DFT results

Formula	System	Method	Remark	Result
amorphous InGaZnO4 of low density (5.53 g/cm³)	O atom (neighbours Zn at 1.89 Å (which has 4 O), In at 2.06 Å (6 O), In at 2.11 Å (6 O)), defect-free, quenched sample 8, 1 eV broadening, energy scale calibrated to ZnO's measured peak	r2SCAN with a full core hole	such values missed their lab check; a learned potential made the glass	O K-edge onset energy (σ = 0.25 Mb) 531.66 eV; E$_{centroid}$ (O K-edge XAS, 528–548 eV) 538.29 eV; 1st peak energy in O K-XANES (of 2 peaks) 534.2 eV; energy position of oxygen K-edge XANES peak 2 of 2 538.0 eV
a-InGaZnO (In:Ga:Zn = 1:1:2)	O atom (neighbours Zn at 1.91 Å (which has 4 O), Zn at 2.02 Å (4 O), Zn at 2.03 Å (4 O), In at 2.19 Å (5 O)), non-defective cell, melt-quench realization 8, spectrum broadened by 1 eV, photon energies calibrated using the experimental ZnO peak	LAK with a full core hole on r2SCAN geometries	such values missed their lab check; a learned potential made the glass	O K-edge onset energy (σ = 0.25 Mb) 532.19 eV; E$_{centroid}$ (O K-edge XAS, 528–548 eV) 538.30 eV; 1st peak energy in O K-XANES (of 3 peaks) 533.7 eV; energy position of oxygen K-edge XANES peak 2 of 3 535.7 eV; O K-edge XANES peak position (peak 3 of 3) 538.2 eV
amorphous GaZnO_x (Ga/Zn = 1/2)	O atom (neighbours Ga at 1.85 Å (which has 4 O), Zn at 1.97 Å (4 O), Zn at 2.02 Å (4 O), Zn at 2.12 Å (5 O)), non-defective cell, melt-quench realization 6, spectrum broadened by 1 eV, photon energies calibrated using the experimental ZnO peak	r2SCAN with half a core hole	such values missed their lab check; a learned potential made the glass	O K-edge onset energy (σ = 0.25 Mb) 532.14 eV; E$_{centroid}$ (O K-edge XAS, 528–548 eV) 539.15 eV; 1st peak energy in O K-XANES (of 3 peaks) 535.9 eV; energy position of oxygen K-edge XANES peak 2 of 3 538.4 eV; O K-edge XANES peak position (peak 3 of 3) 540.9 eV
amorphous Ga-Zn oxide (Ga:Zn = 2:1)	O atom (neighbours Ga at 1.80 Å (which has 4 O), Ga at 1.90 Å (6 O), Zn at 1.99 Å (4 O)), defect-free, quenched sample 2, 1 eV broadening, energy scale calibrated to ZnO's measured peak	LAK with a full core hole on r2SCAN geometries	such values missed their lab check; a learned potential made the glass	O K-edge onset energy (σ = 0.25 Mb) 532.41 eV; E$_{centroid}$ (O K-edge XAS, 528–548 eV) 538.56 eV; 1st peak energy in O K-XANES (of 2 peaks) 534.9 eV; energy position of oxygen K-edge XANES peak 2 of 2 539.5 eV
a-InGaZnO (In:Ga:Zn = 3:1:2)	O atom (neighbours Ga at 1.84 Å (which has 4 O), Zn at 1.95 Å (4 O), Ga at 1.96 Å (5 O); 2.96 Å from the defect) at an O vacancy (charge 0; the missing O was bonded to 1 In, 1 Ga and 2 Zn; nearest metals In at 1.4 Å, Zn at 1.8 Å, Zn at 2.6 Å, Ga at 3.0 Å and Ga at 3.6 Å), spectral broadening 1 eV, measured ZnO peak used as the energy calibration standard	LAK with a full core hole on r2SCAN geometries	such values missed their lab check; a learned potential made the glass	O K-edge onset energy (σ = 0.25 Mb) 532.20 eV; E$_{centroid}$ (O K-edge XAS, 528–548 eV) 538.58 eV; 1st peak energy in O K-XANES (of 2 peaks) 534.7 eV; energy position of oxygen K-edge XANES peak 2 of 2 537.7 eV
amorphous form of Ga$_{2}$O$_{3}$	O atom (neighbours Ga at 1.86 Å (which has 5 O), Ga at 1.86 Å (4 O), Ga at 1.89 Å (5 O)), non-defective cell, melt-quench realization 8, spectrum broadened by 1 eV, photon energies calibrated using the experimental ZnO peak	r2SCAN with a full core hole	such values missed their lab check; a learned potential made the glass	O K-edge onset energy (σ = 0.25 Mb) 532.98 eV; E$_{centroid}$ (O K-edge XAS, 528–548 eV) 539.15 eV; 1st peak energy in O K-XANES (of 3 peaks) 534.5 eV; energy position of oxygen K-edge XANES peak 2 of 3 537.4 eV; O K-edge XANES peak position (peak 3 of 3) 539.9 eV
amorphous GaZnO_x (Ga/Zn = 1/5)	O atom (neighbours Zn at 1.94 Å (which has 4 O), Zn at 1.97 Å (4 O), Zn at 2.03 Å (4 O), Zn at 2.07 Å (5 O)), non-defective cell, melt-quench realization 4, spectrum broadened by 1 eV, photon energies calibrated using the experimental ZnO peak	LAK with a full core hole on r2SCAN geometries	such values missed their lab check; a learned potential made the glass	O K-edge onset energy (σ = 0.25 Mb) 531.97 eV; E$_{centroid}$ (O K-edge XAS, 528–548 eV) 538.40 eV; 1st peak energy in O K-XANES (of 3 peaks) 535.1 eV; energy position of oxygen K-edge XANES peak 2 of 3 537.6 eV; O K-edge XANES peak position (peak 3 of 3) 542.8 eV
amorphous In-Ga-Zn oxide (In:Ga:Zn = 1:2:1)	O atom (neighbours Ga at 1.81 Å (which has 4 O), Zn at 1.87 Å (3 O), In at 2.08 Å (5 O); 2.71 Å from the defect) at an O vacancy (charge 0; the missing O was bonded to 1 In, 1 Ga and 1 Zn; nearest metals Ga at 1.7 Å, In at 1.8 Å, Zn at 1.9 Å, Ga at 3.7 Å and In at 4.0 Å), 1 eV broadening, energy scale calibrated to ZnO's measured peak	r2SCAN with a full core hole	such values missed their lab check; a learned potential made the glass	O K-edge onset energy (σ = 0.25 Mb) 532.11 eV; E$_{centroid}$ (O K-edge XAS, 528–548 eV) 538.87 eV; 1st peak energy in O K-XANES (of 4 peaks) 533.5 eV; energy position of oxygen K-edge XANES peak 2 of 4 536.5 eV; O K-edge XANES peak position (peak 3 of 4) 539.0 eV; energy of the 4th of 4 peaks in the oxygen K-edge X-ray absorption spectrum 544.0 eV
a-InGaZnO (In:Ga:Zn = 1:3:2)	O atom (of a hydroxyl; neighbours Ga at 1.87 Å (which has 4 O), In at 2.20 Å (5 O); H at 0.975 Å; 0.97 Å from the defect) at interstitial H (charge +1; as a hydroxyl; nearest metals Ga at 2.4 Å, In at 2.6 Å, Ga at 2.7 Å, Zn at 2.9 Å and Ga at 3.2 Å), spectral broadening 1 eV, measured ZnO peak used as the energy calibration standard	r2SCAN with a full core hole	such values missed their lab check; a learned potential made the glass	O K-edge onset energy (σ = 0.25 Mb) 533.82 eV; E$_{centroid}$ (O K-edge XAS, 528–548 eV) 539.49 eV; 1st peak energy in O K-XANES (of 3 peaks) 537.0 eV; energy position of oxygen K-edge XANES peak 2 of 3 539.7 eV; O K-edge XANES peak position (peak 3 of 3) 546.4 eV
amorphous InZnO_x (In/Zn = 5/1)	O atom (neighbours Zn at 1.93 Å (which has 5 O), In at 2.10 Å (5 O), In at 2.14 Å (6 O)), non-defective cell, melt-quench realization 3, spectrum broadened by 1 eV, photon energies calibrated using the experimental ZnO peak	r2SCAN with half a core hole	such values missed their lab check; a learned potential made the glass	O K-edge onset energy (σ = 0.25 Mb) 530.93 eV; E$_{centroid}$ (O K-edge XAS, 528–548 eV) 538.74 eV; 1st peak energy in O K-XANES (of 2 peaks) 536.6 eV; energy position of oxygen K-edge XANES peak 2 of 2 546.0 eV
amorphous InZnO_x (In/Zn = 1/2)	O atom (neighbours Zn at 2.01 Å (which has 4 O), Zn at 2.01 Å (4 O), Zn at 2.04 Å (4 O), In at 2.21 Å (6 O)), non-defective cell, melt-quench realization 7, spectrum broadened by 1 eV, photon energies calibrated using the experimental ZnO peak	r2SCAN with a full core hole	such values missed their lab check; a learned potential made the glass	O K-edge onset energy (σ = 0.25 Mb) 532.05 eV; E$_{centroid}$ (O K-edge XAS, 528–548 eV) 538.05 eV; O K-edge absorption peak energy (single peak) 534.4 eV
a-InGaZnO (In:Ga:Zn = 2:1:2)	O atom (neighbours Ga at 1.83 Å (which has 4 O), Zn at 1.98 Å (4 O), In at 2.25 Å (5 O)), non-defective cell, melt-quench realization 7, spectrum broadened by 1 eV, photon energies calibrated using the experimental ZnO peak	r2SCAN with a full core hole	such values missed their lab check; a learned potential made the glass	O K-edge onset energy (σ = 0.25 Mb) 531.61 eV; E$_{centroid}$ (O K-edge XAS, 528–548 eV) 538.05 eV; 1st peak energy in O K-XANES (of 3 peaks) 533.4 eV; energy position of oxygen K-edge XANES peak 2 of 3 535.4 eV; O K-edge XANES peak position (peak 3 of 3) 541.1 eV
amorphous In-Ga-Zn oxide (In:Ga:Zn = 2:3:1)	O atom (neighbours Ga at 1.80 Å (which has 4 O), Ga at 1.89 Å (4 O), Zn at 2.14 Å (5 O)), defect-free, quenched sample 7, 1 eV broadening, energy scale calibrated to ZnO's measured peak	r2SCAN with half a core hole	such values missed their lab check; a learned potential made the glass	O K-edge onset energy (σ = 0.25 Mb) 532.27 eV; E$_{centroid}$ (O K-edge XAS, 528–548 eV) 538.97 eV; 1st peak energy in O K-XANES (of 3 peaks) 534.6 eV; energy position of oxygen K-edge XANES peak 2 of 3 537.5 eV; O K-edge XANES peak position (peak 3 of 3) 544.7 eV
amorphous InZnO_x (In/Zn = 2/1)	O atom (of a hydroxyl; neighbours Zn at 2.06 Å (which has 4 O), In at 2.23 Å (6 O), In at 2.31 Å (6 O); H at 0.980 Å; 0.98 Å from the defect) at interstitial H (charge +1; as a hydroxyl; nearest metals In at 2.6 Å, Zn at 2.6 Å, In at 2.7 Å, In at 3.1 Å and In at 3.2 Å), spectral broadening 1 eV, measured ZnO peak used as the energy calibration standard	r2SCAN with a full core hole	such values missed their lab check; a learned potential made the glass; includes a lasting rearrangement of the glass	O K-edge onset energy (σ = 0.25 Mb) 533.48 eV; E$_{centroid}$ (O K-edge XAS, 528–548 eV) 539.39 eV; O K-edge absorption peak energy (single peak) 538.0 eV
amorphous InZnO_x (In/Zn = 1/3)	O atom (neighbours Zn at 1.96 Å (which has 4 O), Zn at 2.00 Å (4 O), Zn at 2.01 Å (4 O), In at 2.37 Å (6 O)), non-defective cell, melt-quench realization 6, spectrum broadened by 1 eV, photon energies calibrated using the experimental ZnO peak	r2SCAN with half a core hole	such values missed their lab check; a learned potential made the glass	O K-edge onset energy (σ = 0.25 Mb) 531.48 eV; E$_{centroid}$ (O K-edge XAS, 528–548 eV) 538.67 eV; 1st peak energy in O K-XANES (of 3 peaks) 534.6 eV; energy position of oxygen K-edge XANES peak 2 of 3 536.7 eV; O K-edge XANES peak position (peak 3 of 3) 545.9 eV
amorphous InGaO_x (In/Ga = 2/1)	O atom (neighbours In at 2.09 Å (which has 6 O), In at 2.12 Å (6 O), In at 2.16 Å (6 O)), non-defective cell, melt-quench realization 3, spectrum broadened by 1 eV, photon energies calibrated using the experimental ZnO peak	r2SCAN with half a core hole	such values missed their lab check; a learned potential made the glass	O K-edge onset energy (σ = 0.25 Mb) 531.17 eV; E$_{centroid}$ (O K-edge XAS, 528–548 eV) 538.39 eV; 1st peak energy in O K-XANES (of 2 peaks) 533.1 eV; energy position of oxygen K-edge XANES peak 2 of 2 539.4 eV
amorphous InGaO_x (In/Ga = 1/5)	O atom (neighbours Ga at 1.85 Å (which has 4 O), Ga at 1.87 Å (5 O), Ga at 1.93 Å (5 O)), non-defective cell, melt-quench realization 3, spectrum broadened by 1 eV, photon energies calibrated using the experimental ZnO peak	LAK with a full core hole on r2SCAN geometries	such values missed their lab check; a learned potential made the glass	O K-edge onset energy (σ = 0.25 Mb) 533.04 eV; E$_{centroid}$ (O K-edge XAS, 528–548 eV) 538.85 eV; 1st peak energy in O K-XANES (of 2 peaks) 535.1 eV; energy position of oxygen K-edge XANES peak 2 of 2 537.6 eV
amorphous GaZnO_x (Ga/Zn = 5/1)	O atom (neighbours Ga at 1.81 Å (which has 4 O), Ga at 1.83 Å (4 O), Ga at 2.23 Å (5 O)), non-defective cell, melt-quench realization 6, spectrum broadened by 1 eV, photon energies calibrated using the experimental ZnO peak	LAK with a full core hole on r2SCAN geometries	such values missed their lab check; a learned potential made the glass	O K-edge onset energy (σ = 0.25 Mb) 532.15 eV; E$_{centroid}$ (O K-edge XAS, 528–548 eV) 538.53 eV; 1st peak energy in O K-XANES (of 3 peaks) 534.2 eV; energy position of oxygen K-edge XANES peak 2 of 3 536.3 eV; O K-edge XANES peak position (peak 3 of 3) 541.1 eV
a-InGaZnO (In:Ga:Zn = 3:2:1)	O atom (neighbours Zn at 1.95 Å (which has 5 O), In at 2.02 Å (5 O), In at 2.34 Å (6 O); 1.89 Å from the defect) at an O vacancy (charge +2; the missing O was bonded to 3 In and 1 Ga; nearest metals In at 2.1 Å, In at 2.5 Å, In at 2.5 Å, Ga at 2.8 Å and Ga at 3.7 Å), spectral broadening 1 eV, measured ZnO peak used as the energy calibration standard	r2SCAN with a full core hole	such values missed their lab check; a learned potential made the glass	O K-edge onset energy (σ = 0.25 Mb) 530.49 eV; E$_{centroid}$ (O K-edge XAS, 528–548 eV) 538.26 eV; 1st peak energy in O K-XANES (of 4 peaks) 533.3 eV; energy position of oxygen K-edge XANES peak 2 of 4 539.1 eV; O K-edge XANES peak position (peak 3 of 4) 542.9 eV; energy of the 4th of 4 peaks in the oxygen K-edge X-ray absorption spectrum 545.5 eV
amorphous GaZnO_x (Ga/Zn = 1/1)	O atom (neighbours Ga at 1.84 Å (which has 4 O), Zn at 1.89 Å (4 O), Zn at 2.07 Å (4 O)), non-defective cell, melt-quench realization 7, spectrum broadened by 1 eV, photon energies calibrated using the experimental ZnO peak	r2SCAN with a full core hole	such values missed their lab check; a learned potential made the glass	O K-edge onset energy (σ = 0.25 Mb) 532.17 eV; E$_{centroid}$ (O K-edge XAS, 528–548 eV) 538.42 eV; 1st peak energy in O K-XANES (of 4 peaks) 533.8 eV; energy position of oxygen K-edge XANES peak 2 of 4 535.2 eV; O K-edge XANES peak position (peak 3 of 4) 538.0 eV; energy of the 4th of 4 peaks in the oxygen K-edge X-ray absorption spectrum 545.3 eV
a-InGaZnO (In:Ga:Zn = 1:3:6)	O atom (neighbours Ga at 1.79 Å (which has 4 O), Zn at 1.91 Å (4 O), Zn at 1.94 Å (4 O)), non-defective cell, melt-quench realization 6, spectrum broadened by 1 eV, photon energies calibrated using the experimental ZnO peak	LAK with a full core hole on r2SCAN geometries	such values missed their lab check; a learned potential made the glass	O K-edge onset energy (σ = 0.25 Mb) 532.14 eV; E$_{centroid}$ (O K-edge XAS, 528–548 eV) 538.62 eV; O K-edge absorption peak energy (single peak) 536.2 eV
amorphous InZnO_x (In/Zn = 1/1)	O atom (neighbours Zn at 1.93 Å (which has 4 O), Zn at 1.95 Å (4 O), Zn at 1.98 Å (4 O), In at 2.29 Å (6 O)), non-defective cell, melt-quench realization 5, spectrum broadened by 1 eV, photon energies calibrated using the experimental ZnO peak	r2SCAN with a full core hole	such values missed their lab check; a learned potential made the glass	O K-edge onset energy (σ = 0.25 Mb) 531.75 eV; E$_{centroid}$ (O K-edge XAS, 528–548 eV) 538.72 eV; 1st peak energy in O K-XANES (of 4 peaks) 534.2 eV; energy position of oxygen K-edge XANES peak 2 of 4 537.1 eV; O K-edge XANES peak position (peak 3 of 4) 542.2 eV; energy of the 4th of 4 peaks in the oxygen K-edge X-ray absorption spectrum 545.6 eV
a-InGaZnO (In:Ga:Zn = 2:1:3)	O atom (neighbours Zn at 1.91 Å (which has 4 O), Zn at 1.92 Å (4 O), Zn at 1.98 Å (4 O), Zn at 2.07 Å (4 O)), non-defective cell, melt-quench realization 4, spectrum broadened by 1 eV, photon energies calibrated using the experimental ZnO peak	r2SCAN with a full core hole	such values missed their lab check; a learned potential made the glass	O K-edge onset energy (σ = 0.25 Mb) 532.09 eV; E$_{centroid}$ (O K-edge XAS, 528–548 eV) 538.74 eV; 1st peak energy in O K-XANES (of 3 peaks) 535.1 eV; energy position of oxygen K-edge XANES peak 2 of 3 537.0 eV; O K-edge XANES peak position (peak 3 of 3) 541.0 eV
a-InGaZnO (In:Ga:Zn = 1:4:1)	O atom (neighbours Ga at 1.83 Å (which has 4 O), Ga at 1.92 Å (4 O), Ga at 2.15 Å (5 O)), non-defective cell, melt-quench realization 2, spectrum broadened by 1 eV, photon energies calibrated using the experimental ZnO peak	r2SCAN with a full core hole	such values missed their lab check; a learned potential made the glass	O K-edge onset energy (σ = 0.25 Mb) 532.45 eV; E$_{centroid}$ (O K-edge XAS, 528–548 eV) 538.47 eV; 1st peak energy in O K-XANES (of 4 peaks) 534.3 eV; energy position of oxygen K-edge XANES peak 2 of 4 536.1 eV; O K-edge XANES peak position (peak 3 of 4) 539.7 eV; energy of the 4th of 4 peaks in the oxygen K-edge X-ray absorption spectrum 542.9 eV
a-InGaZnO (In:Ga:Zn = 4:2:3)	O atom (neighbours Ga at 1.87 Å (which has 4 O), In at 2.13 Å (6 O), In at 2.16 Å (5 O)), non-defective cell, melt-quench realization 6, spectrum broadened by 1 eV, photon energies calibrated using the experimental ZnO peak	LAK with a full core hole on r2SCAN geometries	such values missed their lab check; a learned potential made the glass	O K-edge onset energy (σ = 0.25 Mb) 531.65 eV; E$_{centroid}$ (O K-edge XAS, 528–548 eV) 538.61 eV; 1st peak energy in O K-XANES (of 5 peaks) 533.5 eV; energy position of oxygen K-edge XANES peak 2 of 5 536.3 eV; O K-edge XANES peak position (peak 3 of 5) 538.6 eV; energy of the 4th of 5 peaks in the oxygen K-edge X-ray absorption spectrum 543.6 eV
a-InGaZnO (In:Ga:Zn = 5:1:6)	O atom (neighbours In at 2.06 Å (which has 6 O), In at 2.08 Å (5 O), In at 2.14 Å (6 O); 3.62 Å from the defect) at an O vacancy (charge 0; the missing O was bonded to 4 Zn; nearest metals Zn at 1.5 Å, Zn at 1.6 Å, Zn at 1.7 Å, Zn at 2.9 Å and Zn at 3.2 Å), spectral broadening 1 eV, measured ZnO peak used as the energy calibration standard	LAK with a full core hole on r2SCAN geometries	such values missed their lab check; a learned potential made the glass	O K-edge onset energy (σ = 0.25 Mb) 531.34 eV; E$_{centroid}$ (O K-edge XAS, 528–548 eV) 538.33 eV; 1st peak energy in O K-XANES (of 2 peaks) 532.9 eV; energy position of oxygen K-edge XANES peak 2 of 2 537.5 eV